r2SCAN run on NiMn2O4 (Imma), neutral O vacancy (next to 2 Mn and 2 Ni), 28-atom cell, from the pure elements finished: formation energy E_f = 3.81 eV
r²SCAN+SOC run on ordered Mg0.75Zn0.25Pt (I4/mmm), neutral antisite magnesium on the zinc sublattice (MgZn), 32-atom supercell, referenced to the pure elements (remark: doubtful: it includes the strain energy of another functional's geometry) finished: formation energy E_f = -0.50 eV
PET-MAD-S 1.6 (machine-learned potential) run on ZrLaGe (P4/nmm), neutral vacancy on the lanthanum sublattice (VLa), 24-atom supercell, referenced to the pure elements finished: formation energy E_f = 2.81 eV
r²SCAN+D3(BJ) run on 2H-SnS2 (P-3m1), neutral Sn vacancy, 27-atom cell, Sn-rich finished: formation energy E_f = 6.39 eV
LDA run on Cs2SbSnH (P-1), neutral copper interstitial (Cu_i), 30-atom supercell, referenced to the pure elements (remark: doubtful: it includes the strain energy of another functional's geometry) finished: formation energy E_f = 1.30 eV
r2SCAN run on K2GeCl6 (I4/m), neutral vacancy on the potassium sublattice (VK), 36-atom supercell, referenced to the pure elements finished: formation energy E_f = 5.74 eV
r²SCAN+SOC run on Bi2AsTe (R-3m), neutral helium interstitial (He_i), 32-atom supercell, referenced to the pure elements (remark: doubtful: it includes the strain energy of another functional's geometry) finished: formation energy E_f = 0.87 eV
r²SCAN+D3(BJ) run on MoTaS4 (P-6m2), neutral antisite tantalum on the molybdenum sublattice (TaMo), 24-atom supercell, referenced to the pure elements finished: formation energy E_f = -0.71 eV
r2SCAN run on Pb7S2Se3Te2 (P-1), neutral Te-on-Se antisite (site 2 of 2), 28-atom cell, from the pure elements finished: formation energy E_f = 0.50 eV
PBEsol run on Ba2Mg3AlGe4 (P-4m2), neutral Ba interstitial, 30-atom cell, from the pure elements finished: formation energy E_f = 3.38 eV
PBEsol run on Ga2CoTi6 (P-62m), neutral vacancy on the titanium sublattice (VTi) (13-fold site), 27-atom supercell, referenced to the pure elements finished: formation energy E_f = 2.65 eV
r2SCAN run on high-pressure Ama2 lithium tetrahydroborate, neutral copper interstitial (Cu_i), 48-atom supercell, referenced to the pure elements (remark: doubtful: it includes the strain energy of another functional's geometry) finished: formation energy E_f = 2.95 eV